Simulation summary

[DD-r2SCAN] wurtzite GaN, Ta in an interstitial position (Taᵢ), net spin 1 μB at charge +2 and 0 μB at charge +1, in a metastable form at charge +1 (remark: the same atoms are lower as another defect; a lower electronic state was found; such values missed their lab check): vertical absorption energy for exciting an electron from the defect at charge +1 to the conduction band = 0.88 eV, classical (Franck-Condon) emission energy for radiative hole capture at charge +1 = 2.82 eV
[HSE06 ΔSCF on r2SCAN+rVV10 geometries] buckled-dimer Si₀.₅Ge₀.₅(100)p(2×2) surface without adsorbates, N atom (in C2H6N; bonded to 2 C, and to Si of the surface) of reacted HfCp(NMe2)3 (split into C9H17HfN2 (on Ge) and C2H6N (on Si)), coverage 0.82 per nm² (remark: its lab check passed, but had no case like this; one random arrangement of the alloy; other products may be lower): N 1s core-level binding energy (CLBE, from the surface's pre-adsorption vacuum level, aligned to one measured peak) = 403.00 eV
[PBE0-D3(BJ)//ωB97X-D3(BJ)] gas-phase dissociation Sn(OEt)4 → Sn(OEt)3 + OEt (remark: not checked against measurements; a structure keeps a stray imaginary mode): ΔE_diss(0 K) = 2.94 eV
[r2SCAN+rVV10//rev-vdW-DF2] the reaction HCOOH* → CHOH* + O* on Mo(110) precovered with 2.7 N(CH3)2 per nm², 1.12 nm² cell (remark: the same calculation in rev-vdW-DF2 missed its lab check on clean surfaces' barriers; the barrier may be too high, as the path starts above the reactants' lowest state): transition-state energy relative to the adsorbed reactant = 0.42 eV, activation barrier for the back reaction starting from separately adsorbed products = 1.82 eV, ΔEa,app (covered − clean), with gas-phase reference states = 0.14 eV
[DFT (r2SCAN)] non-crystalline In–Ga–Zn oxide with [In]:[Ga]:[Zn] = 2:3:1, O atom (bonded to 2 In and 2 Ga; 3.51 Å from the defect) at interstitial H (charge +1; as a hydroxyl; nearest metals Ga at 2.4 Å, Ga at 2.5 Å, Ga at 2.6 Å, In at 2.8 Å and Zn at 2.8 Å) (remark: such values missed their lab check; a learned potential made the glass): ¹⁷O quadrupole coupling C_Q (eQV_zz/h) = 2.11 MHz, asymmetry parameter η of the electric field gradient tensor = 0.59
[RPBE//rev-vdW-DF2] SiHCl₃ on Ni/Si-terminated NiSi(111) with 1.9 Me-amd nm⁻² preadsorbed, 1.54 nm² cell, Me-amd: N,N'-dimethylacetamidinate (remark: the same calculation in rev-vdW-DF2 missed its lab check on clean surfaces; the clean surface's cell may differ in width): weakening of adsorption relative to the clean surface (positive if weaker) = 0.10 eV
[DFT (PBEsol)] 2×1 Si(001) surface (clean except at the reaction site), band of the Sn-H stretch of SnH bonded to three Si (one mode per cell) at the reacting site before the step H* + H* → H2(g) (at the two atoms of one dimer (Si-H and Sn-H)), 2.4 nm² cell (remark: not checked against measurements): per-cell infrared absorption intensity for light polarized normal to the surface = 33 km/mol
[RPBE//rev-vdW-DF2] SiH₃CH₃* → SiH₂CH₃* + H* on CsCl-type RuSi(110), Ru/Si termination, 8.2 CH₃ per nm² precoverage, 0.97 nm² cell (remark: the surface itself rearranges; the layer rearranges into a higher form than its reference, and a lower one may exist; the reactant is unbound in this method, so this means little): transition-state energy relative to the adsorbed reactant = 0.34 eV
[RPBE] substitutional Al on the Ni site at the coincidence-site interface of Si-terminated NiSi₂(111) and Ta-terminated WC-structured TaN(0001), one solute atom per 0.88 nm², matched at 7:12 surface cells, rotated by 10.9°, TaN strained by -1% and -1% (remark: not checked against measurements; an idealized interface, with no sites tried inside the TaN): minimum segregation energy over all sites, relative to a substitutional site in bulk NiSi₂ (negative if bound) = -1.14 eV
[r2SCAN+rVV10//rev-vdW-DF2] AlH(CH₃) on iPr-dad-precovered Al/Ni-terminated NiAl(110) (1.2 iPr-dad/nm²), 1.64 nm² cell, iPr-dad: 1,4-diisopropyl-1,4-diazabutadiene (remark: the same calculation in rev-vdW-DF2 missed its lab check on clean surfaces): E_form (ref. Al(s), CH₄(g)) = -0.63 eV
[rev-vdW-DF2] scission of TiCl* into Ti* and Cl* on a Ti₅Si₃(0001) surface exposing both Si and Ti (remark: this method puts whole depositions too far uphill; the program warned about an electronic state): reaction energy with each species adsorbed separately = -0.40 eV
[RPBE] diffusion of the interstitial O along the coincidence interface of RuAl(110) with N-terminated TiN(111), matched at 13:21 surface cells, rotated by 11.3°, TiN strained by 1.7% and -1.2% (remark: the same calculation in r2SCAN missed its lab check; an idealized interface; metastable, as the host can rebuild around the defect): energy barrier to migration along [001] = 1.52 eV, energy barrier to migration along [11̄0] = 1.52 eV, lowest activation energy for migration along the boundary minus that in the bulk = 0.26 eV, migration barrier in the easiest direction minus the bulk's, plus the segregation energy = -0.37 eV